At the DFT (r2SCAN) level, La diffusion via vacancies in cubic CoSi2 (Fm-3m) (at a Si lattice site with a paired Si vacancy, rich limits bounded by the pure elements or by spontaneously forming vacancies, no competing compounds included) (remark: this method missed its lab check; a structure wasn't relaxed in its final electronic state; an upper bound; diffusion in real samples may be far faster) shows a Q with thermal equilibrium vacancies (Co-rich limit) of 1.33 eV and a Q with thermal equilibrium vacancies (Si-rich limit) of 1.95 eV.

According to DFT (r2SCAN), Os diffusion via vacancies in cubic Ta (Im-3m) (substitutional on the Ta site, paired with V_Ta) (remark: this method missed its lab check on differences between solutes) has an intrinsic diffusion activation energy (equilibrium vacancies) of 5.20 eV and an extrinsic diffusion activation energy (fixed vacancy concentration) of 2.03 eV.

At the optB86b-vdW on r2SCAN geometries level, Li diffusion via vacancies in cubic OsAl (Pm-3m) (at an Al lattice site with a paired Al vacancy, rich limits bounded by the pure elements or by spontaneously forming vacancies, no competing compounds included) (remark: the same calculation in r2SCAN missed its lab check; a lower, disordered structure isn't counted; a lower path may be missing; diffusion in real samples may be far faster) shows a Q with thermal equilibrium vacancies (Os-rich limit) of 5.15 eV and a Q with thermal equilibrium vacancies (Al-rich limit) of 5.88 eV.

At the RPBE on r2SCAN geometries level, Na diffusion via vacancies in orthorhombic Mo2C (Pbcn) (Mo-site substitution plus Mo vacancy, a < c < b cell convention, element-rich limits at the elemental phases or spontaneous vacancy onset, ignoring other compounds) (remark: the same calculation in r2SCAN missed its lab check; diffusion in real samples may be far faster) shows a Q with thermal equilibrium vacancies (Mo-rich limit) of 5.07 eV and a Q with thermal equilibrium vacancies (C-rich limit) of 4.79 eV.